Simulation summary

aqueous [Ru(C2H3O2)3(H2O)3], octahedral, doublet, ligand bound by 3 carboxyl O; ligand, in any protonation state: acetate by B3LYP-D4/C-PCM with no outer waters → shortest Ru–O(carboxyl) bond length 2.016 Å, length of the longest ruthenium–carboxyl oxygen bond 2.039 Å, minimum Ru–O(H2O) bond distance 2.072 Å, d_max(Ru–OH2) 2.097 Å
[Ru(C3H2O4)2(OH)(H2O)]²⁻(aq), octahedral, doublet, ligand bound by 4 carboxyl O; ligand, in any protonation state: malonate by B3LYP-D4/C-PCM with no outer waters → shortest Ru–O(carboxyl) bond length 2.033 Å, length of the longest ruthenium–carboxyl oxygen bond 2.074 Å, length of the Ru–O(H) bond 1.961 Å, Ru–OH2 bond length 2.151 Å